First-principles data

α-cristobalite SiO2(101) with 4.9 single silanols per nm², band of the Si-O stretch of OH bonded to Hf and Si (one mode per cell) at the reacting site after the step O-HfCl3* + NH3 → O-HfCl2(NH2)* + HCl (earlier: HfCl4 binds at O-H and loses Cl as HCl), 1.6 nm² cell by rev-vdW-DF2 (remark: the product may have lower forms) → mean length of the stretching bonds 1.684 Å